First-principles data

formula; space group; theory; lowest q = 0 optical phonon frequency ν_opt (minus sign if imaginary) [cm-1]
V5WFe4; P4/mmm; DFT (PBEsol); 60.07
orthorhombic Sc5AsS4; Immm, No. 71; MACE-MPA-0 (machine-learned potential); 85.96
tetragonal Ni3Ir2; I4/mmm, No. 139; DFT (PBEsol); 86.53
hexagonal PbPtU; P-62m, No. 189; PET-OMat-S (machine-learned potential); 29.37